{"formula": "amorphous oxide with a metal composition of In:Ga:Zn = 4:2:3", "case": "O atom (neighbours Zn at 1.96 Å (which has 4 O), In at 2.02 Å (5 O), In at 2.08 Å (5 O)), defect-free, quenched sample 5, 1 eV broadening, energy scale calibrated to ZnO's measured peak", "xc": "LAK with a full core hole on r²SCAN geometries", "remark": "not checked against measurements; a learned potential made the glass", "peak cross-section of the O K-edge absorption (1st of 4 peaks) [Mb]": 0.74, "peak cross-section of the O K-edge absorption (2nd of 4 peaks) [Mb]": 0.57, "peak cross-section of the O K-edge absorption (3rd of 4 peaks) [Mb]": 0.78, "peak cross-section of the O K-edge absorption (4th of 4 peaks) [Mb]": 0.57}
{"formula": "Ga₂O₃ in the amorphous phase", "case": "O atom (neighbours Ga at 1.84 Å (which has 4 O), Ga at 1.88 Å (5 O), Ga at 1.95 Å (6 O)), defect-free, quenched sample 6, 1 eV broadening, energy scale calibrated to ZnO's measured peak", "xc": "LAK with a full core hole on r²SCAN geometries", "remark": "not checked against measurements; a learned potential made the glass", "peak cross-section of the O K-edge absorption (1st of 3 peaks) [Mb]": 0.95, "peak cross-section of the O K-edge absorption (2nd of 3 peaks) [Mb]": 0.96, "peak cross-section of the O K-edge absorption (3rd of 3 peaks) [Mb]": 0.97}
{"formula": "amorphous oxide with a metal composition of In:Ga:Zn = 1:4:1", "case": "O atom (neighbours Ga at 1.83 Å (which has 4 O), Ga at 1.92 Å (5 O), In at 2.12 Å (6 O); 3.65 Å from the defect) at an O vacancy (charge 0; the missing O was bonded to 1 In and 2 Ga; nearest metals In at 1.2 Å, Ga at 1.6 Å, Ga at 3.2 Å, Ga at 3.3 Å and Ga at 3.4 Å), 1 eV broadening, energy scale calibrated to ZnO's measured peak", "xc": "r²SCAN with half a core hole", "remark": "not checked against measurements; a learned potential made the glass; includes a lasting rearrangement of the glass", "peak cross-section of the O K-edge absorption (1st of 3 peaks) [Mb]": 0.96, "peak cross-section of the O K-edge absorption (2nd of 3 peaks) [Mb]": 0.93, "peak cross-section of the O K-edge absorption (3rd of 3 peaks) [Mb]": 0.95}
{"formula": "amorphous In-Ga-Zn oxide (In:Ga:Zn = 3:2:1)", "case": "O atom (neighbours In at 2.02 Å (which has 5 O), In at 2.06 Å (5 O), In at 2.10 Å (6 O)), defect-free, quenched sample 7, 1 eV broadening, energy scale calibrated to ZnO's measured peak", "xc": "r²SCAN with half a core hole", "remark": "not checked against measurements; a learned potential made the glass", "peak cross-section of the O K-edge absorption (1st of 4 peaks) [Mb]": 0.89, "peak cross-section of the O K-edge absorption (2nd of 4 peaks) [Mb]": 1.06, "peak cross-section of the O K-edge absorption (3rd of 4 peaks) [Mb]": 0.87, "peak cross-section of the O K-edge absorption (4th of 4 peaks) [Mb]": 0.47}
{"formula": "amorphous oxide with a metal composition of In:Ga:Zn = 1:2:1", "case": "O atom (neighbours Zn at 1.94 Å (which has 4 O), Ga at 1.99 Å (4 O), In at 2.10 Å (4 O), Zn at 2.11 Å (5 O); 2.41 Å from the defect) at an O vacancy (charge +2; the missing O was bonded to 1 In, 1 Ga and 1 Zn; nearest metals Zn at 2.5 Å, In at 2.8 Å, Ga at 2.9 Å, Ga at 3.2 Å and Zn at 3.3 Å), 1 eV broadening, energy scale calibrated to ZnO's measured peak", "xc": "r²SCAN with half a core hole", "remark": "not checked against measurements; a learned potential made the glass", "peak cross-section of the O K-edge absorption (1st of 2 peaks) [Mb]": 1.72, "peak cross-section of the O K-edge absorption (2nd of 2 peaks) [Mb]": 0.73}
{"formula": "non-crystalline InGaZnO₄ formed by cooling at 3 kelvin per picosecond", "case": "O atom (neighbours Ga at 1.81 Å (which has 4 O), Zn at 1.94 Å (5 O), Zn at 1.99 Å (3 O); 2.85 Å from the defect) at an O vacancy (charge 0; the missing O was bonded to 1 In, 1 Ga and 1 Zn; nearest metals In at 1.7 Å, Zn at 2.0 Å, Ga at 2.1 Å, Zn at 2.8 Å and Ga at 3.1 Å), 1 eV broadening, energy scale calibrated to ZnO's measured peak", "xc": "r²SCAN with half a core hole", "remark": "not checked against measurements; a learned potential made the glass; it may ionize in a larger cell", "peak cross-section of the O K-edge absorption (1st of 3 peaks) [Mb]": 1.19, "peak cross-section of the O K-edge absorption (2nd of 3 peaks) [Mb]": 0.81, "peak cross-section of the O K-edge absorption (3rd of 3 peaks) [Mb]": 0.57}
{"formula": "amorphous In-Ga oxide (In:Ga = 2:1)", "case": "O atom (neighbours In at 2.12 Å (which has 5 O), In at 2.20 Å (6 O), In at 2.31 Å (6 O), In at 2.33 Å (5 O)), defect-free, quenched sample 1, 1 eV broadening, energy scale calibrated to ZnO's measured peak", "xc": "r²SCAN with half a core hole", "remark": "not checked against measurements; a learned potential made the glass", "peak cross-section of the O K-edge absorption (1st of 4 peaks) [Mb]": 1.36, "peak cross-section of the O K-edge absorption (2nd of 4 peaks) [Mb]": 1.20, "peak cross-section of the O K-edge absorption (3rd of 4 peaks) [Mb]": 0.70, "peak cross-section of the O K-edge absorption (4th of 4 peaks) [Mb]": 0.49}
{"formula": "amorphous In-Zn-O with In:Zn = 1:5", "case": "O atom (neighbours Zn at 1.92 Å (which has 4 O), Zn at 1.94 Å (4 O), Zn at 2.04 Å (4 O), Zn at 2.11 Å (5 O)), defect-free, quenched sample 5, 1 eV broadening, energy scale calibrated to ZnO's measured peak", "xc": "r²SCAN with a full core hole", "remark": "not checked against measurements; a learned potential made the glass", "peak cross-section of the O K-edge absorption (1st of 2 peaks) [Mb]": 1.06, "peak cross-section of the O K-edge absorption (2nd of 2 peaks) [Mb]": 0.45}
{"formula": "amorphous Ga-Zn-O with Ga:Zn = 5:1", "case": "O atom (neighbours Ga at 1.87 Å (which has 4 O), Ga at 1.95 Å (5 O), Ga at 2.02 Å (5 O)), defect-free, quenched sample 8, 1 eV broadening, energy scale calibrated to ZnO's measured peak", "xc": "LAK with a full core hole on r²SCAN geometries", "remark": "not checked against measurements; a learned potential made the glass", "peak cross-section of the O K-edge absorption (1st of 4 peaks) [Mb]": 1.44, "peak cross-section of the O K-edge absorption (2nd of 4 peaks) [Mb]": 0.67, "peak cross-section of the O K-edge absorption (3rd of 4 peaks) [Mb]": 0.55, "peak cross-section of the O K-edge absorption (4th of 4 peaks) [Mb]": 0.47}
{"formula": "amorphous oxide with a metal composition of In:Ga:Zn = 2:1:3", "case": "O atom (neighbours Ga at 1.85 Å (which has 4 O), In at 2.03 Å (4 O), In at 2.18 Å (5 O); 2.21 Å from the defect) at an O vacancy (charge +2; the missing O was bonded to 3 In and 1 Ga; nearest metals In at 2.2 Å, In at 2.3 Å, In at 2.5 Å, Ga at 2.6 Å and Ga at 3.1 Å), 1 eV broadening, energy scale calibrated to ZnO's measured peak", "xc": "LAK with a full core hole on r²SCAN geometries", "remark": "not checked against measurements; a learned potential made the glass", "peak cross-section of the O K-edge absorption (1st of 4 peaks) [Mb]": 0.72, "peak cross-section of the O K-edge absorption (2nd of 4 peaks) [Mb]": 0.70, "peak cross-section of the O K-edge absorption (3rd of 4 peaks) [Mb]": 0.88, "peak cross-section of the O K-edge absorption (4th of 4 peaks) [Mb]": 0.46}
{"formula": "amorphous Ga-Zn oxide (Ga:Zn = 1:5)", "case": "O atom (neighbours Ga at 1.86 Å (which has 4 O), Zn at 2.00 Å (4 O), Zn at 2.01 Å (4 O), Zn at 2.16 Å (4 O)), defect-free, quenched sample 3, 1 eV broadening, energy scale calibrated to ZnO's measured peak", "xc": "r²SCAN with half a core hole", "remark": "not checked against measurements; a learned potential made the glass", "peak cross-section of the O K-edge absorption (1st of 3 peaks) [Mb]": 0.99, "peak cross-section of the O K-edge absorption (2nd of 3 peaks) [Mb]": 1.15, "peak cross-section of the O K-edge absorption (3rd of 3 peaks) [Mb]": 0.70}
{"formula": "amorphous In-Zn-O with In:Zn = 1:2", "case": "O atom (neighbours Zn at 1.91 Å (which has 4 O), Zn at 1.96 Å (4 O), Zn at 2.00 Å (4 O), In at 2.18 Å (5 O)), defect-free, quenched sample 1, 1 eV broadening, energy scale calibrated to ZnO's measured peak", "xc": "r²SCAN with a full core hole", "remark": "not checked against measurements; a learned potential made the glass", "peak cross-section of the O K-edge absorption (1st of 2 peaks) [Mb]": 0.93, "peak cross-section of the O K-edge absorption (2nd of 2 peaks) [Mb]": 0.99}